First-principles data

| compound | symmetry | system | theory | remark | result |
|---|---|---|---|---|---|
| K2NbO6Ta | Cm | Hf incorporated on the Ta sublattice (Hf(Ta)), site fraction 1/4 | r2SCAN | - | unit cell dimension a 5.712 Å; b-axis lattice constant 5.701 Å; c-axis length 8.008 Å; average distance from the dopant site to its 6 nearest neighbors 2.080 Å; change in cell volume per atom 1.464 % |
| GeNiTi | P4/nmm | Hf incorporated on the Ti sublattice (Hf(Ti)), site fraction 1/8 | r2SCAN | - | unit cell dimension a 3.685 Å; c-axis length 6.241 Å; average distance from the dopant site to its 9 nearest neighbors 2.720 Å; change in cell volume per atom 1.418 % |
| Ba3Hf2O9Zr | P-3m1 | S incorporated on the O sublattice (S(O)) (next to 1 Hf and 1 Zr), site fraction 1/18 | r2SCAN | - | unit cell dimension a 5.973 Å; c-axis length 7.338 Å; average distance from the dopant site to its 2 nearest neighbors 2.472 Å; change in cell volume per atom 3.519 % |
| Fe4MoTa | - | film with its surfaces parallel to the (10-10) planes, around 8 Å in thickness | PBEsol | - | unit cell dimension a 4.660 Å; b-axis lattice constant 7.686 Å; mean NN distance 2.403 Å; thickness between the outermost atoms 6.875 Å |
| Ir2NpSi2 | P4/nmm | - | PBEsol | not the ground state | unit cell dimension a 4.081 Å; c-axis length 9.812 Å; crystal density 13.77 g/cm^3; mean NN distance 2.522 Å; min. internuclear distance 2.351 Å |
| Fr2AgTlI6 | Fm-3m | - | r2SCAN | - | unit cell dimension a 12.03 Å |
| F2Sr2Te2Zn | P-4m2 | Cl incorporated on the F sublattice (Cl(F)) (site 2 of 2), site fraction 1/8 | r2SCAN | - | unit cell dimension a 4.281 Å; c-axis length 9.458 Å; average distance from the dopant site to its 4 nearest neighbors 2.758 Å; change in cell volume per atom 3.124 % |
| As2Mo | C2/m | Ca incorporated on the Mo sublattice (Ca(Mo)), 25% Ca-doped | r2SCAN | - | unit cell dimension a 9.288 Å; b-axis lattice constant 3.431 Å; c-axis length 7.942 Å; average distance from the dopant site to its 11 nearest neighbors 2.987 Å; change in cell volume per atom 8.919 % |